DFT results

intermetallic Nb₆FeRu (space group Pm-3, no. 200); BEEF-vdW; bulk modulus: 198 GPa